Calculations on an In atom (bonded to 5 O; 2.51 Å from the defect) (the lower in coupling of 2 such) at interstitial H (charge -1; as H on metal; nearest metals In at 1.9 Å, In at 2.5 Å, In at 2.5 Å, Zn at 2.5 Å and Ga at 2.7 Å) in amorphous multicomponent oxide with In, Ga and Zn cations in a mole ratio of 2:1:3 with r2SCAN (remark: such values missed their lab check, which had only other elements; a learned potential made the glass; usually not the lowest form at this charge; the sign means little, as η is near 1) yield a quadrupole coupling constant C_Q of ¹¹⁵In of -103 MHz and an electric field gradient asymmetry parameter of 0.90.
Calculations on an In atom (bonded to 5 O; 3.65 Å from the defect) at an O vacancy holding one H (charge -1; as H on metal; the missing O was bonded to 3 In; nearest metals In at 1.8 Å, In at 2.2 Å, In at 2.2 Å, In at 2.9 Å and In at 3.6 Å) in amorphous multicomponent oxide with In, Ga and Zn cations in a mole ratio of 10:1:1 with LAK on r2SCAN geometries (remark: such values missed their lab check, which had only other elements; a learned potential made the glass; it may ionize in a larger cell; metals trap two of the electrons, and in HSE06 such forms are almost never as stable as charge +1) yield a quadrupole coupling constant C_Q of ¹¹⁵In of -221 MHz.
With LAK on r2SCAN geometries, we obtain for an In atom (with a share of the trapped electrons; neighbours O at 2.04, 2.07, 2.09 and 2.12 Å; nearest metal In at 3.14 Å; 5.09 Å from the defect) at interstitial H (charge -1; as a hydroxyl; nearest metals In at 2.5 Å, In at 2.7 Å, In at 2.9 Å, In at 2.9 Å and In at 3.1 Å) in a-In$_2$O$_3$ (remark: such values missed their lab check, which had only other elements; a learned potential made the glass; the structure isn't a minimum in HSE06; it may ionize in a larger cell; metals trap two of the electrons, and in HSE06 such forms are almost never as stable as charge +1; the sign means little, as η is near 1) a quadrupole coupling constant C_Q of ¹¹⁵In of -135 MHz and an electric field gradient asymmetry parameter of 0.83.
With HSE06 on r2SCAN geometries, we obtain for an In atom (bonded to 6 O at 2.13 to 2.37 Å) in amorphous InGaO_x (In/Ga = 2/1) (sample 5, generated by quenching, no defect introduced) (remark: such values missed their lab check, which had only other elements; a learned potential made the glass) a quadrupole coupling constant C_Q of ¹¹⁵In of 231 MHz.